DFT results

rhombohedral Sr3Pt8Ga intermetallic (R3m, rhombohedral) by DFT (r2SCAN) => L* 79, CIELAB a* -1, b* 3, CIELAB chroma 3
hexagonal Sc3Au5 intermetallic (P-62m, hexagonal) by DFT (r2SCAN) => reflectance at 450 nm 45 %, reflectance at 550 nm 57 %, reflectance at 633 nm 48 %, reflectance at 650 nm 47 %